We ran PBEsol on r²SCAN+rVV10 geometries on a Pca2_1 Hf0.5Zr0.5O2 (001) slab in vacuum (6 cation layers) (polar axis c, Hf and Zr in alternating planes, 1×2 cell, with 2 OH⁻ on the positive face and 2 H⁺ on the negative face, doped with 2 In for Hf and 1 O vacancy per 53 Å² cell, dopants in the outermost cation layer at the negative face) (remark: the same calculation in r2SCAN+rVV10 missed its lab check; includes a lasting rearrangement of the host; includes a rearrangement of a face with the dopants in the middle) and found that its In segregation energy from the middle of the slab, negative values favourable is -0.431 eV per In.